DFT results

| formula | system | method | remark | core-level Si 2p binding-energy shift (relative to the mean line inside the Si without the defect) [eV] |
|---|---|---|---|---|
| SiO₂ film on the Si(111) substrate | Si atom (bonded to 1 H at 1.50 Å and 4 O at 1.65 to 1.78 Å; bonded to the added H; 5.1 Å into the amorphous SiO2 from the interface) at interstitial H (charge -1; 6.0 Å into the amorphous SiO2 from the interface) in a stack | r2SCAN ΔSCF on HSE06 geometries | atoms' shifts narrowly missed their lab check; one small model of the interface; the frozen core made Si's shifts 12% too large in test molecules; includes this model's interface dipole | 1.94 |